Simulation summary

At the r2SCAN level, interstitial fluorine in BN in F-43m shows a nearest-neighbour distance dNN of F (neighbour: B), charge +1 of 1.37 Å and a nearest-neighbour distance dNN of F (neighbour: B), charge 0 of 1.30 Å.